First-principles data

1. digallium pentatelluride [Cmc21]: HSE06+D3(BJ) (remark: doubtful) hole mass (harmonic mean over directions) 0.400 m_e